Computed values

Compound  Symmetry  System  Theory  Remark  Result  observed
ZnGaAlS2O2  C2  -  DFT (PBEsol)  -  average high-frequency dielectric constant 4.749; zero-frequency electronic refractive index (directional average) 2.179  -
Na3MoO3F3  R3  -1.5% biaxial strain in the (0001) plane  r2SCAN+D3(BJ)-ATM  -  average high-frequency dielectric constant 2.466; zero-frequency electronic refractive index (directional average) 1.570; Δn (n_e − n_o) -0.092  -
Ca2Al7GaO14  #1  -  r2SCAN meta-GGA  -  average high-frequency dielectric constant 2.732; zero-frequency electronic refractive index (directional average) 1.653  -
ordered Mg0.5Hg0.5S  #160  -  DFT (PBEsol)  doubtful  average high-frequency dielectric constant 6.986; mean κ_lat (T = 300 K) 3.677 W/(m·K); lattice thermal conductivity perpendicular to the c axis at 300 K 4.493 W/(m·K); lattice thermal conductivity κ_L along c at 300 K 2.046 W/(m·K); isotopically pure lattice thermal conductivity κ_pure at 300 K, averaged over x, y and z 3.727 W/(m·K); zero-frequency electronic refractive index (directional average) 2.643  -
SnO2  #137  -  r2SCAN+D3(BJ)  -  average high-frequency dielectric constant 4.711; zero-frequency electronic refractive index (directional average) 2.171  SnO2 (P42/mnm): electronic permittivity 4.1 (approximate value), refractive index 2 (at 589 nm)
CuAg2C3N3Se3  #8  -  r2SCAN meta-GGA  -  average high-frequency dielectric constant 3.811; zero-frequency electronic refractive index (directional average) 1.952  -
BaSrBiBr  R-3m  -  r2SCAN meta-GGA  -  average high-frequency dielectric constant 5.480; zero-frequency electronic refractive index (directional average) 2.341; Δn (n_e − n_o) -0.147  -
MgHg2WN4  I-42m  -  DFT (PBEsol)  doubtful  average high-frequency dielectric constant 9.070; zero-frequency electronic refractive index (directional average) 3.012  -
AgSc3As2Se2  P-4m2  on the lattice of AgAl3As2Se2  DFT (PBEsol)  doubtful  average high-frequency dielectric constant 9.094; zero-frequency electronic refractive index (directional average) 3.016  -
Ba2As2O7  #74  -  r2SCAN meta-GGA  doubtful  average high-frequency dielectric constant 4.645; zero-frequency electronic refractive index (directional average) 2.155  -
Cs2HfBrI5  #107  -  AM05  -  average high-frequency dielectric constant 3.896; zero-frequency electronic refractive index (directional average) 1.974; Δn (n_e − n_o) -0.046  -
BeCd3Se2Te2  #25  -  DFT (PBEsol)  doubtful  average high-frequency dielectric constant 8.242; zero-frequency electronic refractive index (directional average) 2.871  -